1. H-terminated Si(100)-(2×1) (one H per dimer atom), etch step (*O)2(*SiH)SiH + HCl(g) → (*O)(*SiH)SiHCl + *OH (HCl breaking the Si-O back bond; O inserted in two of its back bonds), in-plane cell area of 1.18 nm²: transition-state theory on r2SCAN+rVV10 (remark: this method missed its lab check on barriers) log10 of the rate of crossing the barrier in s⁻¹ (from the gas at 1 Torr, per free site, 25 °C) -3.8, log10 of the rate of crossing the barrier in s⁻¹ (from the gas at 1 Torr, per free site, 250 °C) -1.2, log10 of the rate of crossing the barrier in s⁻¹ (from the gas at 1 Torr, per free site, 600 °C) 0.3, log10 of the rate constant of crossing the barrier in s⁻¹ (from the adsorbed state, 25 °C) 1.5, log10 of the rate constant of crossing the barrier in s⁻¹ (from the adsorbed state, 250 °C) 5.8, log10 of the rate constant of crossing the barrier in s⁻¹ (from the adsorbed state, 600 °C) 8.1
2. α-cristobalite SiO<sub>2</sub>(101) surface with 4.9 single silanols/nm², etch step (*O)3Si(NH2) + H2O(g) → (*O)2Si(NH2)(OH) + *OH (H2O breaking the Si-O back bond), in-plane cell area of 1.63 nm²: transition-state theory on r2SCAN+rVV10 (remark: this method missed its lab check on barriers) log10 of the rate of crossing the barrier in s⁻¹ (from the gas at 1 Torr, per free site, 25 °C) -16.6, log10 of the rate of crossing the barrier in s⁻¹ (from the gas at 1 Torr, per free site, 250 °C) -8.9, log10 of the rate of crossing the barrier in s⁻¹ (from the gas at 1 Torr, per free site, 600 °C) -4.6, log10 of the rate constant of crossing the barrier in s⁻¹ (from the adsorbed state, 25 °C) -15.1, log10 of the rate constant of crossing the barrier in s⁻¹ (from the adsorbed state, 250 °C) -3.6, log10 of the rate constant of crossing the barrier in s⁻¹ (from the adsorbed state, 600 °C) 2.6
3. H/Si(001)-(2×1), reaction SiHCl(g) + H* → SiH2Cl* (insertion in a surface bond) at a surface Ge atom next to Si, surface supercell of 2.36 nm²: transition-state theory on HSE06-D3(BJ)//r2SCAN+rVV10 (remark: not checked against measurements; a lower path may exist) log10 of the rate of crossing the barrier in s⁻¹ (from the gas at 1 Torr, per free site, 1000 °C) 4.5, log10 of the rate constant of crossing the barrier in s⁻¹ (from the adsorbed state, 400 °C) 10.4, log10 of the rate constant of crossing the barrier in s⁻¹ (from the adsorbed state, 600 °C) 11.0, log10 of the rate constant of crossing the barrier in s⁻¹ (from the adsorbed state, 800 °C) 11.3, log10 of the rate constant of crossing the barrier in s⁻¹ (from the adsorbed state, 1000 °C) 11.6